| formula | symmetry | case | theory | remark | result |
|---|---|---|---|---|---|
| 2H-tungsten(IV) selenide | - | complex of W-site Ta and Se-site Cl, 2H polytype, at the measured lattice, charge 0, atom: Ta with 1 Cl at 2.50 Å and 5 Se at 2.54 to 2.56 Å, part of the defect | PBEsol ΔSCF on r²SCAN geometries | such values missed their lab check, which had only other elements; the frozen core may make Ta's shifts 10 to 20% too large | Ta 4f XPS chemical shift vs. Ta on the W site (q = -1) 0.64 eV |
| monoclinic zirconium oxide | P2₁/c | complex of Zr-site Ta and Zr-site Hf, charge +1, atom: Ta with 7 O at 1.94 to 2.22 Å, part of the defect | r²SCAN ΔSCF | such values missed their lab check, which had only other elements; the frozen core may make Ta's shifts 10 to 20% too large | Ta 4f XPS chemical shift vs. Ta on the Zr site (q = +1) -0.01 eV; initial-state Ta 4f binding-energy shift with respect to the Ta_Zr defect with charge +1 -0.01 eV; final-state relaxation contribution to the Ta 4f BE shift (reference: Ta on the Zr sublattice at charge +1) 0.00 eV |